AsOF [Cc], Si substituting for As, 1 in 12 | DFT-r2SCAN (remark: doubtful: differences from other cells or methods may come from unequal k-meshes, smearings or other settings) | maximum local spin moment: 0.102 μB
Cu3 Mo2 O12 W2 Y1 [C2/m] | EV93 (remark: doubtful: differences from other cells or methods may come from unequal k-meshes, smearings or other settings) | maximum local spin moment: 1.933 μB
Al7NAs6 [R3], neutral Al vacancy (site 3 of 3), 42-atom cell | revM06 | maximum local spin moment: 0.353 μB
Ba2 O6 Pr1 Sb1 [R3̄] | SCAN+rVV10 | maximum local spin moment: 1.850 μB
Cs2 F5 K1 O1 Zr1 [I4mm], neutral fluorine vacancy (6-fold site), 30-site supercell | DFT-PBEsol | maximum local spin moment: 0.054 μB
B2 Ba2 Mn1 O6(100) [C2/m], slab thickness = 12.5 Å | r2SCAN+rVV10 (remark: not the ground state) | maximum local spin moment: 4.419 μB
NaNpCO5 [Pmn21], (100) surface, 9.7 Å film | DFT-HSE06 | maximum local spin moment: 1.544 μB
calcium zinc ruthenium oxide (CaZn₃RuO₆) [R3̄c] | DFT-HSE06 | maximum local spin moment: 1.662 μB
rubidium calcium bromide (Rb₂CaBr₄) [C2/m], selenium substituting for bromine (next to 2 Ca), 1/20 substitution | DFT-PBEsol (remark: doubtful: two programs disagree under PBEsol) | maximum local spin moment: 0.637 μB
K2AuCoO4 [Amm2], (010) surface, 11.1 Å film | r2SCAN+rVV10 | maximum local spin moment: 1.626 μB
melilite-type Ba₂CuGe₂O₇ | HISS | maximum local spin moment: 0.814 μB
GdAlO3 perovskite [Pnma] | DFT-PBEsol | maximum local spin moment: 6.793 μB [experimental value: ordered moment = 6.1 μB (for Gd, below 0.83 of the Néel temperature, neutron diffraction)]
At1 K1 [Fm3̄m], neutral hydrogen interstitial defect, 32-site supercell | DFT-HSE06 (remark: doubtful: differences from other cells or methods may come from unequal k-meshes, smearings or other settings) | maximum local spin moment: 0.327 μB
LaYO2 [R-3m], Ti substituting for Y, 1 in 7 | DFT-PBEsol (remark: doubtful: the result may have an error that comes from the set-up or the analysis) | maximum local spin moment: 0.494 μB
MgMnTeO6 [P312] | PBEsol+SOC (remark: not the ground state) | maximum local spin moment: 2.653 μB | magnitude of the largest atomic orbital magnetic moment: 0.020 μB
intermetallic MnFe₃Co(010) [Imm2], slab thickness = 5.2 Å | HSEsol (remark: doubtful: the result may owe much to the strain of another method's geometry) | maximum local spin moment: 3.966 μB
chalcopyrite CuAlS2 [I-42d], Pt substituting for Al, 1 in 8 | PBEsol+SOC | maximum local spin moment: 0.296 μB | magnitude of the largest atomic orbital magnetic moment: 0.158 μB
α-Fe₂O₃(112̄0), slab thickness = 4.7 Å | DFT-r2SCAN | maximum local spin moment: 3.715 μB
nickel platinum oxide (NiPtO₃) [R3̄], (112̄0) surface, slab thickness = 7.7 Å | r2SCAN+rVV10 (remark: not the ground state) | maximum local spin moment: 1.583 μB
rubidium chromium fluoride (RbCrF₆) [R3̄] | DFT-HSE06 | maximum local spin moment: 1.042 μB
K2AgVCl6 [P-3m1], (10-10) surface, 17.8 Å film | DFT-r2SCAN | maximum local spin moment: 1.834 μB
Ge1 Ni1 O3(0001) [R3̄], slab thickness = 13.6 Å | r2SCAN+rVV10 | maximum local spin moment: 1.680 μB
cesium cadmium nickel fluoride (Cs₂CdNiF₆) [Fm3̄m] | LDA+U (remark: not the ground state) | maximum local spin moment: 1.777 μB
palmierite-type Sr₃V₂O₈, iridium substituting for strontium (10-fold site), 1/6 substitution | BLYP (remark: doubtful: differences from other cells or methods may come from unequal k-meshes, smearings or other settings) | maximum local spin moment: 2.240 μB
manganese cadmium aluminum oxide (MnCdAl₄O₈) [F4̄3m] | TM | maximum local spin moment: 4.404 μB
lanthanum molybdenum oxide (La₆MoO₁₂) [R3̄], phosphorus substituting for oxygen (next to 4 La), 1/24 substitution | DFT-PBEsol (remark: doubtful: two programs disagree under PBEsol) | maximum local spin moment: 0.532 μB
TbAu2Si2 [I4/mmm] | DFT-HSE06 | maximum local spin moment: 5.830 μB [experimental value: ordered moment = 8.7 μB (for Tb)]
NiS6F2 [C2/m], sheet, 2 layers | rVV10 (remark: not the ground state) | maximum local spin moment: 1.533 μB
Ba2 Cl2 Ni1 O10 Te4 [P1̄] | DFT-r2SCAN | maximum local spin moment: 1.646 μB
cesium tin gallium fluoride (CsSnGaF₆) [P1], neutral fluorine vacancy (site 2 of 6), 27-site supercell | HISS (remark: doubtful: differences from other cells or methods may come from unequal k-meshes, smearings or other settings) | maximum local spin moment: 0.206 μB
CaPS3 [P21/c], Sb substituting for S (site 2 of 3), 1 in 24 | DFT-HSE06 (remark: doubtful: differences from other cells or methods may come from unequal k-meshes, smearings or other settings) | maximum local spin moment: 0.287 μB
intermetallic NbCo₃(100) [Pmmn], slab thickness = 8.2 Å | DFT-PBEsol | maximum local spin moment: 1.130 μB